orthorhombic RbAuO<sub>2</sub> in Cmcm, at 600 kelvin | r²SCAN | 50% thermal conductivity accumulation frequency at 100 nm grain size 130 1/cm | 90% thermal conductivity accumulation frequency at 100 nm grain size 250 1/cm
NaIO3 in Pnma, at 300 K | r²SCAN | 50% thermal conductivity accumulation frequency at 100 nm grain size 58 1/cm | 90% thermal conductivity accumulation frequency at 100 nm grain size 187 1/cm
Mo(PO4)F in C2/m, at 300 K | r²SCAN+U | 50% thermal conductivity accumulation frequency at 100 nm grain size 84 1/cm | 90% thermal conductivity accumulation frequency at 100 nm grain size 230 1/cm
rhombohedral Bi<sub>6</sub>SeO<sub>12</sub> in R-3, at 300 kelvin | r²SCAN | 50% thermal conductivity accumulation frequency at 100 nm grain size 41 1/cm | 90% thermal conductivity accumulation frequency at 100 nm grain size 232 1/cm
La3YV4O16 in C222, at 300 K | r²SCAN | 50% thermal conductivity accumulation frequency at 100 nm grain size 65 1/cm | 90% thermal conductivity accumulation frequency at 100 nm grain size 174 1/cm
orthorhombic KCoUSe<sub>3</sub> in Cmcm, at 300 kelvin | r²SCAN+rVV10 | 50% thermal conductivity accumulation frequency at 100 nm grain size 49 1/cm | 90% thermal conductivity accumulation frequency at 100 nm grain size 125 1/cm
La3MnAlS7 in P63, at 300 K | r²SCAN | 50% thermal conductivity accumulation frequency at 100 nm grain size 42 1/cm | 90% thermal conductivity accumulation frequency at 100 nm grain size 133 1/cm
Zn4MnSe4S in Imm2, at 300 K | r²SCAN | 50% thermal conductivity accumulation frequency at 100 nm grain size 58 1/cm | 90% thermal conductivity accumulation frequency at 100 nm grain size 132 1/cm